Calculations on TiNbN₂ (P4/mmm) with PET-OMAD-S (machine-learned potential) yield a total energy with respect to the C2/m structure of 15.26 meV atom⁻¹.
With PBE+D3(BJ), we obtain for InTe (P6̄m2) a total energy with respect to the C2/m structure of 3.26 meV atom⁻¹.
Calculations on t-Se with PBEsol+D3(BJ) (remark: doubtful: it relaxed to a cell whose proportions differ from the given one's by over 8%) yield a total energy with respect to the C2/m structure of -64.94 meV atom⁻¹.
With MACE-MPA-0 (machine-learned potential), we obtain for ecandrewsite (ZnTiO₃) a total energy with respect to the C2/m structure of -68.57 meV atom⁻¹.
With DFT-PBEsol, we obtain for Ta₂O₅ (Pbam) a total energy with respect to the C2/m structure of -37.59 meV atom⁻¹.
Calculations on CoGe (P6₃/mmc) with DFT-PBEsol (remark: doubtful: it includes the strain energy of another functional's geometry) yield a total energy with respect to the C2/m structure of 83.07 meV atom⁻¹.
With PET-OMat-S (machine-learned potential), we obtain for NbAs₂ (Pa3̄) a total energy with respect to the C2/m structure of 637.5 meV atom⁻¹.
Calculations on ZrTiN2 (P4/mmm) with PET-OMAD-S (machine-learned potential) yield a total energy with respect to the C2/m structure of 14.50 meV atom⁻¹.
Calculations on MgZnO2 (P3m1) with PBEsol+U yield a total energy with respect to the C2/m structure of 15.72 meV atom⁻¹.
With DFT-PBE, we obtain for Mg3ZnO4 (Cmmm) a total energy with respect to the C2/m structure of 0.85 meV atom⁻¹.
With LAK, we obtain for TiMo (R3̄m) (remark: doubtful: it includes the strain energy of another functional's geometry) a total energy with respect to the C2/m structure of 126.6 meV atom⁻¹.
With DFT-PBE, we obtain for alumotantite (AlTaO₄) a total energy with respect to the C2/m structure of 20.09 meV atom⁻¹.